First-principles data

Calculations on intermetallic Ba3Ag2Bi4 (C2/m) with r2SCAN meta-GGA yield a lowest optical phonon at the zone centre (negative if imaginary) of 28.54 cm⁻¹.
Calculations on intermetallic PtAg3Au3In5 (P3m1) with PET-OMat-S (machine-learned potential) yield a lowest optical phonon at the zone centre (negative if imaginary) of -34.07 cm⁻¹.
Calculations on ordered Hg0.8Zn0.2S0.8Se0.2 (R3m) with Stillinger-Weber (force field) yield a lowest optical phonon at the zone centre (negative if imaginary) of 32.43 cm⁻¹.
Calculations on W3Ge4 (tungsten germanide) (I4/mmm) with PET-OMAD-S (machine-learned potential) yield a lowest optical phonon at the zone centre (negative if imaginary) of 100.7 cm⁻¹.
Calculations on ZnSnO3 (zinc tin oxide) (I4/mcm) with rigid-ion Morse (force field) yield a lowest optical phonon at the zone centre (negative if imaginary) of -260.2 cm⁻¹.
Calculations on Y5NiTe4 (yttrium nickel telluride) (I4/m) with HSE06 hybrid DFT yield a lowest optical phonon at the zone centre (negative if imaginary) of -112.0 cm⁻¹.
With EAM (force field), we obtain for FePd4Pt4 (C2/m) a lowest optical phonon at the zone centre (negative if imaginary) of 69.98 cm⁻¹.
With MACE-MPA-0 (machine-learned potential), we obtain for KCrF2Cl2 (P4/mmm) (remark: not the ground state) a lowest optical phonon at the zone centre (negative if imaginary) of 80.68 cm⁻¹.
With HSE06+D3(BJ), we obtain for C3H6Cl6Si3 (P-1) (under an applied pressure of 0.5 GPa) a lowest optical phonon at the zone centre (negative if imaginary) of 42.59 cm⁻¹.
With PET-OMat-S+D3(BJ) (machine-learned potential), we obtain for HfSnS2Se2 (P-3m1) a lowest optical phonon at the zone centre (negative if imaginary) of 11.35 cm⁻¹.
With DFT (PBEsol), we obtain for AgCa2AlTe4 (silver calcium aluminum telluride) (I-42m) a lowest optical phonon at the zone centre (negative if imaginary) of 26.21 cm⁻¹.
Calculations on MnCo4Pd (P3m1) with PET-OMat-S (machine-learned potential) yield a lowest optical phonon at the zone centre (negative if imaginary) of 69.33 cm⁻¹.
Calculations on CsRb3Gd4Te8 (R-3m) with DFT (PBEsol) yield a lowest optical phonon at the zone centre (negative if imaginary) of 40.35 cm⁻¹.
Calculations on intermetallic AgInSn (R3m) with PET-OMAD-S (machine-learned potential) (remark: doubtful: it relaxed to a cell whose proportions differ from the given one's by over 8%) yield a lowest optical phonon at the zone centre (negative if imaginary) of 38.36 cm⁻¹.
Calculations on RbMgAuTe2 (rubidium magnesium gold telluride) (I-4m2) with PBEsol+D3(BJ) yield a lowest optical phonon at the zone centre (negative if imaginary) of 39.21 cm⁻¹.
Calculations on Rb3NbTe4 (rubidium niobium telluride) (I-43m) with BEEF-vdW yield a lowest optical phonon at the zone centre (negative if imaginary) of 35.45 cm⁻¹.